DFT results

At the HSE level, Se_N at an interfacial N dangling bond with three Ga back-bonds in Al2O3/Al0.25Ga0.75N(0001) (1.2 Å from the Al2O3/N-face Al0.25Ga0.75N(000-1) interface (interface 2), on the Al0.25Ga0.75N side) (remark: one site in one model; not checked against measurements) shows a passivation reaction energy (negative if exothermic) exchanging atoms with trigonal Se and N2 molecules (Fermi level at mid-gap of Al0.25Ga0.75N) of -1.36 eV.